Calculated properties

HfZn7 [Fm-3m] | HSE06 | mean atomic volume: 16.4 Å3/atom
HfCuGaAl [Pmmm] | N12 | mean atomic volume: 15.5 Å3/atom